Simulation summary

[r2SCAN+rVV10] one Mn atom on free-standing pristine graphene, at 6% biaxial tension, where it lands (remark: this method missed its lab check): vertical distance from the sheet midplane = 2.01 Å
[r2SCAN+rVV10] lone Ta atom on a substrate-free pristine GaS single layer, at the saddle point for penetration through the sheet: vertical distance from the sheet midplane = 1.28 Å, net Bader charge of Ta = 1.13 e, Ta magnetic moment (Hirshfeld) = 0.57 μ_B, total magnetisation = 1 μ_B, nearest-neighbor Ta–S distance = 2.35 Å, nearest-neighbor Ta–Ga distance = 2.35 Å
[r2SCAN+rVV10] one Ir atom on free-standing pristine monolayer 1H-WSe2, at 6% biaxial tension, at the lowest-energy site: vertical distance from the sheet midplane = 0.00 Å, net Bader charge of Ir = -0.20 e, Ir magnetic moment (Hirshfeld) = 0.06 μ_B, total magnetisation = 1 μ_B, nearest-neighbor Ir–Se distance = 2.44 Å, nearest-neighbor Ir–W distance = 2.50 Å
[r2SCAN+rVV10] Mg adatom on a free-standing graphene monolayer with one missing C atom, at the saddle point for penetration through the sheet: vertical distance from the sheet midplane = 0.00 Å, net Bader charge of Mg = 1.62 e, Mg magnetic moment (Hirshfeld) = 0.12 μ_B, total magnetisation = 2 μ_B, nearest-neighbor Mg–C distance = 1.84 Å, sheet deformation energy = 2.99 eV
[r2SCAN+rVV10] one Ta atom on free-standing single-layer 1H-MoS2 with a lone substitutional Nb on one Mo position, at the saddle point for penetration through the sheet: vertical distance from the sheet midplane = 0.68 Å, net Bader charge of Ta = 1.57 e, Ta magnetic moment (Hirshfeld) = 0.00 μ_B, total magnetisation = 0 μ_B, nearest-neighbor Ta–S distance = 2.25 Å, nearest-neighbor Ta–Mo distance = 2.50 Å
[r2SCAN+rVV10] isolated Ru atom on a suspended pristine 1H-WSe2 monolayer, at the saddle point for penetration through the sheet: vertical distance from the sheet midplane = 0.84 Å, net Bader charge of Ru = 0.05 e, Ru magnetic moment (Hirshfeld) = 0.00 μ_B, total magnetisation = 0 μ_B, nearest-neighbor Ru–Se distance = 2.36 Å, nearest-neighbor Ru–W distance = 2.38 Å
[r2SCAN+rVV10] single Ni atom on freestanding pristine monolayer 1T-HfS2, at its adsorption site (remark: this method missed its lab check): vertical distance from the sheet midplane = 1.82 Å
[r2SCAN+rVV10] individual Pt atom on free-standing graphene with a pore-6 defect (six atoms of one ring removed), its 6 edge atoms each decorated with a single F, at the saddle point for penetration through the sheet: vertical distance from the sheet midplane = 1.57 Å, net Bader charge of Pt = 0.28 e, Pt magnetic moment (Hirshfeld) = 0.00 μ_B, total magnetisation = 0 μ_B, nearest-neighbor Pt–C distance = 1.95 Å, sheet deformation energy = 3.10 eV
[r2SCAN+rVV10] one Au atom on free-standing monolayer 1H-MoS2 with O substituting both S atoms of one column, at its adsorption site (remark: this method missed its lab check): vertical distance from the sheet midplane = 3.50 Å
[r2SCAN+rVV10] one Hf atom on free-standing graphene with a divacancy whose 4 rim atoms are replaced by N and O in turn, at its deepest site: vertical distance from the sheet midplane = 0.27 Å, net Bader charge of Hf = 2.30 e, Hf magnetic moment (Hirshfeld) = 0.00 μ_B, total magnetisation = 0 μ_B, nearest-neighbor Hf–O distance = 1.95 Å, nearest-neighbor Hf–N distance = 2.08 Å
[r2SCAN+rVV10] isolated Pb atom on a suspended pristine 1H-WS2 monolayer, at its adsorption site (remark: this method missed its lab check): vertical distance from the sheet midplane = 4.24 Å
[r2SCAN+rVV10] one Au atom on free-standing pristine monolayer 1T-TiS2, at the transition state for passing through: vertical distance from the sheet midplane = 0.00 Å, net Bader charge of Au = -0.05 e, Au magnetic moment (Hirshfeld) = 0.01 μ_B, total magnetisation = 1 μ_B, nearest-neighbor Au–S distance = 2.34 Å, nearest-neighbor Au–Ti distance = 2.51 Å
[r2SCAN+rVV10] single Sn atom on freestanding pristine monolayer 1T-HfSe2, at its adsorption site (remark: this method missed its lab check): vertical distance from the sheet midplane = 3.27 Å
[rev-vdW-DF2] one Ir atom on suspended single-layer 1H-TaS2 with two vertically aligned S vacancies, one per face, at the saddle point for penetration through the sheet: vertical distance from the sheet midplane = 0.00 Å, net Bader charge of Ir = -0.97 e, Ir magnetic moment (Hirshfeld) = 0.00 μ_B, total magnetisation = 0 μ_B, nearest-neighbor Ir–Ta distance = 2.39 Å, sheet deformation energy = 0.99 eV
[r2SCAN+rVV10] lone Ti atom on a free-standing graphene membrane with a 21.8° tilt grain boundary consisting of pentagons and heptagons, at its adsorption site (remark: this method missed its lab check): vertical distance from the sheet midplane = 1.50 Å
[r2SCAN+rVV10] one Sr atom on free-standing pristine monolayer 1T-TiS2, at the transition state for passing through: vertical distance from the sheet midplane = 0.09 Å, net Bader charge of Sr = 1.43 e, Sr magnetic moment (Hirshfeld) = 0.00 μ_B, total magnetisation = 0 μ_B, nearest-neighbor Sr–S distance = 2.70 Å, nearest-neighbor Sr–Ti distance = 2.72 Å